Calculated properties

AB-type thermal ALD of Pt on the Pt(111) surface (A = Pt(CH3)2(cod), B = (CH3)2NNH2), doses: 10 Pa for 2 s then 100 Pa for 10 s, with 5 s purges, cod: 1,5-cyclooctadiene; a mean-field microkinetic model on optB88-vdW//rev-vdW-DF2 (worse than guessing on published processes) (remark: this model missed its lab check; the precursor already loosens a ligand as it lands; the model has no sink for the precursor's carbon, so any that stays limits growth; no growth of Pt, with solid C favoured; that may be false, as this functional puts deposition too far uphill); net GPC (Pt, 100 °C) 0.00 atoms/nm²; net GPC (Pt, 200 °C) 0.00 atoms/nm²; net GPC (Pt, 300 °C) 0.00 atoms/nm²